Simulation summary

(10-10)-oriented wurtzite InP surface, t_film = 14.6 Å / PBE+D3(BJ) / ionization potential (IP): 5.1 eV; vs lab value: InP (phase not stated): ionisation energy = 5.69 eV (photothreshold)
MnFeNi (Pmmm, orthorhombic) / MEAM (force field) (remark: without LO-TO splitting) / highest-frequency Γ mode without LO–TO splitting: 247 cm-1
α-PbF2 (Pnma), (010) surface, 5.8 Å film / PBEsol / surface energy γ: 0.3 J/m²
(11-20)-oriented GeSi2C2Sn surface (P3m1, trigonal), t_film = 5.3 Å / PBE / average nearest-neighbor distance: 1.984 Å / extent of the slab's atomic coordinates along the surface normal: 4.901 Å / closest atom–atom distance: 1.665 Å